At the r²SCAN level, the (101) surface of ErPt2Si2 [I4/mmm] (ending in half a plane of Er over Pt) shows a change in distance of the outermost Er atoms from the slab midplane on relaxation of -0.37 Å.
According to r²SCAN, a (110) slab of intermetallic Ca5Au3 [I4/mcm] (terminated by a half layer of Ca4Au2 over Au) has a change in distance of the outermost Ca atoms from the slab midplane on relaxation of -0.31 Å and a change in distance of the outermost Au atoms from the slab midplane on relaxation of -0.29 Å.
According to r2SCAN+rVV10, a (01-12) slab of bismuth telluride Bi3Te4 [R-3m] (terminated by Te over Te and Bi) has a change in distance of the outermost Te atoms from the slab midplane on relaxation of -0.06 Å.
According to r²SCAN, a (111) slab of MgCu2-type Pd2Ba (terminated by a half layer of Pd over Ba) has a change in distance of the outermost Pd atoms from the slab midplane on relaxation of -0.21 Å.
At the r²SCAN level, a (100) slab of lanthanum nickel germanide La3Ni4Ge4 [Immm] (terminated by La3Ni4Ge4 over La3Ni4Ge4) shows a change in distance of the outermost La atoms from the slab midplane on relaxation of -0.13 Å.
At the r2SCAN+U level, a (10-14) slab of MoF3 (molybdenum trifluoride) [R-3c] (terminated by F over MoF) shows a change in distance of the outermost F atoms from the slab midplane on relaxation of 0.21 Å.
At the r²SCAN level, the (10-10) surface of HfRuSi [P-62m] (ending in Hf over Si) shows a change in distance of the outermost Hf atoms from the slab midplane on relaxation of -0.18 Å.
According to r²SCAN, a (100) slab of gadolinium cobalt carbide GdCoC [P42/mmc] (terminated by a half layer of Gd2C over Co2C) has a change in distance of the outermost Gd atoms from the slab midplane on relaxation of -0.30 Å and a change in distance of the outermost C atoms from the slab midplane on relaxation of -1.16 Å.